DFT results

- ZnPbCd2STe3 (Amm2): PET-OMat-S (machine-learned potential) volume 32 Å³ per atom
- Cd3MgS2Se2 (R3m): HISS volume 21 Å³ per atom
- In2TaTi3 (P4/mmm): SCAN+rVV10 volume 18 Å³ per atom
- PbGe (P3m1): r2SCAN volume 30 Å³ per atom
- GaCuBe2Se4 (I-42m): HSE06 volume 19 Å³ per atom
- Zn4Rh2ScLa5 (I4mm): SG4 volume 23 Å³ per atom
- ZrBaN2 (P4/nmm): WC volume 18 Å³ per atom
- chalcopyrite CuBSe2 (I-42d), -1.5% biaxial strain in the (100) plane: LDA volume 16 Å³ per atom
- SiSn (P63mc): r2SCAN volume 27 Å³ per atom
- AgRbBr2 (R-3m): PBEsol+D3(BJ) volume 28 Å³ per atom
- In3Hg2Ag3Te8 (P-4): HSE06 volume 34 Å³ per atom
- RbGeO6I (P312): SevenNet-0 (machine-learned potential) volume 16 Å³ per atom
- CsPSSe2 (Immm): B3PW91 volume 37 Å³ per atom
- CaMgSe2 (P4/mmm), -0.5% biaxial strain in the (100) plane: r2SCAN volume 23 Å³ per atom
- GaInZn4O7 (P63/mmc), ε_biax = +2.4% in the (0001) plane: PBEsol volume 12 Å³ per atom
- PbZnAg2Te4 (I-4): r2SCAN volume 33 Å³ per atom